First-principles data

Formula; System; Functional; Result
BN; B recoil, hexagonal BN structure, atom with 3 N neighbours, 192 atoms at 0 K, lattice from r2SCAN+rVV10, recoil direction [-1 0.31 0.69 0.57] (47° from a bond), passing 0.8 Å from the N atom 4.0 Å along the path, one run with a 42.8 eV recoil; r²SCAN molecular dynamics; "recoil atom kinetic energy after 22.73 fs 1.35 eV; recoil atom kinetic energy after 34.48 fs 1.24 eV; recoil atom kinetic energy after 50.63 fs 0.55 eV; recoil atom kinetic energy after 77.72 fs 0.38 eV; recoil atom kinetic energy after 113.78 fs 0.79 eV; recoil atom kinetic energy after 172.07 fs 0.03 eV"
Sb2Te3; Sb recoil, tetradymite, 6 Te neighbours, 140 atoms, 0 K, r2SCAN+rVV10 lattice, kick direction [-0.49 -0.51 1 -0.26], 24° off the nearest bond, impact parameter 1.3 Å at the Te atom 2.9 Å downstream, one simulation after a 13.1 eV kick; r²SCAN molecular dynamics; "recoil atom kinetic energy after 861.74 fs 0.03 eV; recoil atom kinetic energy after 1289.24 fs 0.04 eV"
GaInAs2; In recoil, CuAu-ordered zinc-blende lattice, recoiling atom coordinated by 4 As, 144-atom supercell at 0 K, launched roughly 3° away from [100] (56° from the nearest bonded neighbour), 1.9 Å impact parameter on the As atom 4.5 Å ahead, one trajectory, recoil energy 18.8 eV; r²SCAN molecular dynamics; "recoil atom kinetic energy after 7.02 fs 18.16 eV; recoil atom kinetic energy after 11.11 fs 17.36 eV; recoil atom kinetic energy after 15.31 fs 16.32 eV; recoil atom kinetic energy after 21.85 fs 14.85 eV; recoil atom kinetic energy after 33.38 fs 13.33 eV; recoil atom kinetic energy after 50.39 fs 12.01 eV"